According to PBEsol ΔSCF on r2SCAN+rVV10 geometries, a Zr atom (in C4H13N2OZr; bonded to 2 N and O, and to 3 O of the surface) of the adsorbed product of the step O-Zr(NMe2)3* + H2O → O-Zr(NMe2)2(OH)* + HNMe2 (earlier: Zr(NMe2)4 binds at O-H and loses NMe2 as HNMe2) on (0001) face of hexagonal-phase La₂O₃ after hydroxylation, with OH at an areal density of 10.0 nm⁻² (coverage 0.83 per nm²) (remark: not checked against measurements; one of several forms of this termination; the surface is metastable, as it has a lower form; the product may have lower forms; a little less sure, as it converged slowly; less sure for a transition metal in a compound) has a core-level binding-energy shift of Zr 3d5/2 with respect to Zr bonded to 4 N in Zr(NMe2)4 vapor of -1.09 eV. At the PBEsol ΔSCF on r2SCAN+rVV10 geometries level, a C atom (in a molecule with no bond to the surface; bonded to 2 H and 2 C) of intact adsorbed (3-aminopropyl)triethoxysilane on α-Al₂O₃ (0001) (hydroxylated, bridging OH: 15.3 nm⁻²) (coverage 0.73 per nm²) (remark: not checked against measurements) shows a core-level C 1s binding-energy shift (relative to C bonded to 2 H and 2 C in gaseous APTES) of -0.22 eV. At the r2SCAN ΔSCF on r2SCAN+rVV10 geometries level, a surface Ti atom (bonded to 6 O; 1.5 Å below the adsorbate-free surface's top heavy atom) beside intact adsorbed ClF3 on hydroxyl-covered anatase TiO₂(001) with a terminal OH density of 4.7 × 10¹⁴ cm⁻² (coverage 0.78 per nm²) (remark: its lab check passed, but had no case like this; the real surface's full reconstruction is left out; partly dissociated, with a bond stretched by over 18%; its calibration, in a metal, may not carry over; less sure for a transition metal in a compound) shows a Ti 2p3/2 BE (vs. E_vac of the adsorbate-free surface, one-point calibration to experiment) of 463.46 eV. According to RPBE on r2SCAN geometries, titanium on a rhenium site at an I2-type (0001) stacking fault in Re (space group P6₃/mmc) (remark: not checked against measurements) has an E_seg at the site nearest the fault plane, negative for binding of -0.455 eV.